Q: What does rev-vdW-DF2 give for PCl₃ on an initially clean (110) surface of NiAl (coverage 1.08 × 10¹⁴ cm⁻², molecular state) (remark: at best metastable, as a reacted form is lower in r2SCAN+rVV10)?
A: The shortest bond from adsorbate P to surface Ni is 2.13 Å.

Q: What does vdW-DF2 give for PH3 adsorbed on bare NiSi(010), in the setting Pnma, whose b is the shortest axis (coverage 0.89 per nm², intact) (remark: the thin slab distorts; the surface is metastable, as it has a lower form; at best metastable, as a reacted form is lower in r2SCAN+rVV10)?
A: The shortest bond from adsorbate P to surface Ni is 2.29 Å.